Calculated properties

Formula & Functional & Result \\
\hline
P6222 TaGe2(0001) on P-3c1 Mg4Nb2O9(0001) & r2SCAN+rVV10 & shortest distance across the interface 2.12 Å; potential step due to the interface dipole 2.07 eV \\
Ti$_{2}$O(10$\bar{1}$0)/RuSi(100) stack & r2SCAN+rVV10 & shortest distance across the interface 2.30 Å; potential step due to the interface dipole -1.01 eV \\
FePd(100)/YAlO$_{3}$(001) stack & r2SCAN+rVV10 & shortest distance across the interface 1.99 Å; potential step due to the interface dipole 0.0189 eV \\
Ti$_{3}$AlC$_{2}$(0001)/InSb(111)B stack, coincidence cell 2 & r2SCAN+rVV10 & shortest distance across the interface 2.82 Å; potential step due to the interface dipole -0.252 eV \\
NbRu(101)/AgAlO$_{2}$(10$\bar{1}$0) stack & r2SCAN+rVV10 & shortest distance across the interface 1.93 Å; potential step due to the interface dipole -0.216 eV \\
Ni$_{3}$Sn$_{4}$(001)/Sc$_{4}$C$_{3}$(110) stack & r2SCAN+rVV10 & shortest distance across the interface 1.85 Å; potential step due to the interface dipole 1.23 eV \\
Pnnm OsAs2(101) on F-43m InAs(100) & r2SCAN+rVV10 & shortest distance across the interface 2.35 Å; potential step due to the interface dipole -0.420 eV \\
Al(110)/Na$_{3}$PaF$_{8}$(110) stack & r2SCAN+rVV10 & shortest distance across the interface 1.82 Å; potential step due to the interface dipole 0.783 eV \\
Pnma Co2Si(001) on I4/mmm Ba2PbO4(112) & r2SCAN+rVV10 & shortest distance across the interface 1.66 Å; potential step due to the interface dipole 1.48 eV \\
Be(0001)/GaAs(111)A stack, coincidence cell 3 & r2SCAN+rVV10 & shortest distance across the interface 2.08 Å; potential step due to the interface dipole 0.420 eV \\
Ti$_{5}$Si$_{3}$(10$\bar{1}$0)/LaSb$_{5}$O$_{12}$(10$\bar{1}$4) stack & r2SCAN+rVV10 & shortest distance across the interface 1.87 Å \\
InGaSb$_{2}$(100) [zincblende (110)]/cubic C(110) stack & r2SCAN+rVV10 & shortest distance across the interface 1.99 Å \\
NiSb(10$\bar{1}$1)/ZnSe(100) stack & r2SCAN+rVV10 & shortest distance across the interface 2.34 Å; potential step due to the interface dipole -0.309 eV \\
Fm-3m Ag(110) on Fd-3m Y2Ti2O7(110) & r2SCAN+rVV10 & shortest distance across the interface 2.33 Å; potential step due to the interface dipole 0.795 eV \\
CaSe(100)/SiO$_{2}$(001) [I$\bar{4}$2d] stack & r2SCAN+rVV10 & shortest distance across the interface 2.18 Å \\
Hf$_{2}$S(0001)/Mg$_{2}$PN$_{3}$(100) stack & r2SCAN+rVV10 & shortest distance across the interface 2.20 Å; potential step due to the interface dipole 2.83 eV \\